Simulation summary

Pt2Si3 (P63/mmc) by LDA (VWN) → density of states within about 0.4 eV of the Fermi level 0.293 states/eV per atom
ordered Ta0.25Nb0.75Co2 (Imm2) by r2SCAN meta-GGA (remark: doubtful) → formation energy -0.10 eV/atom
Sc2S2BrI, neutral missing scandium atom (next to 2 I and 4 S) in a sheet, 36-site supercell, all Δμ = 0 relative to the elemental phases by GGA-PBEsol → formation energy 7.71 eV
Y2ScIrGa3Sn2 (Amm2) by HSE06 hybrid DFT → formation energy -0.81 eV/atom
ZnGa2SiAs4 (I-42m), cadmium dopant on a gallium site, 1 of 10 replaced by SG4 (remark: doubtful: it includes the strain energy of another functional's geometry) → substitution energy 1.17 eV
VPd3Te8 (C2/m) by r2SCAN meta-GGA (remark: not the ground state) → lattice constant a 11.00 Å, lattice constant b 8.093 Å, lattice constant c 8.862 Å
ordered Hf0.6Ti0.4Se2 (C2/m), two-dimensional crystal, number of layers: 1 by rVV10 → electron affinity 5.42 eV
ordered Cd0.5Hg0.5Te (I-42d) by PBEsol0 → computed widest gap near the Fermi level 1.104 eV, computed gap between filled and empty levels 1.104 eV
HfTiP (P31m), scandium dopant on a hafnium site, 1 of 9 replaced by GGA-PBEsol → substitution energy -0.17 eV
Sr2Sb2Te, (101) thin film, ~12 Å thick, indexed on the ordered crystal's axes, outermost Sb replaced by As by GGA-PBEsol → work function 2.58 eV
CdI2-type VBr2 (P-3m1), sheet, 4 layers by HISS (remark: not the ground state) → magnetic moment 1.00 μB/atom
Ir4Pt5 (I4/mmm) by MACE-MPA-0 (machine-learned potential) → formation energy 0.05 eV/atom